Within HSE06-D3(BJ)//r2SCAN+rVV10, the etch step (*Si)3Si• + COF2(g) → (*Si)3SiF + COF(g) (the dangling bond taking F from COF2) on Si(111), with one H on each top Si atom (1.15 nm² cell) (remark: this method missed its lab check on barriers; a lower path may exist; semilocal DFT tends to lower or remove radicals' barriers) is found to have an E(TS) − E(adsorbed reactants) of 1.37 eV, a transition-state energy minus the sum of the isolated reactant energies of 1.18 eV, an activation energy of the reverse reaction starting from the adsorbed products of 1.69 eV and an overall activation barrier including desorption (largest uphill energy difference from any state to a later one) of 1.37 eV.
The reaction Ru(chd)(CO)2* + H2 → Ru(chd)(CO)(H2)* + CO on methylated amorphous SiO2 (a model of SiOCH), with 2.8 Si-CH3 and 1.4 OH per nm², carrying the product of Ru(chd)(CO)3 → Ru(chd)(CO)2* + CO (1.45 nm² periodic slab model) was studied in HSE06-D3(BJ)//r2SCAN+rVV10 (remark: not checked against measurements; an approximate top, which may be no true saddle; an unconfirmed saddle; one patch of a glass that a learned potential made; the slab may have a lower form), where its ETS − EIS, with the adsorbed state as initial state (IS) equals 1.35 eV and its transition-state level, with the zero of energy at the separated reactants equals 1.25 eV.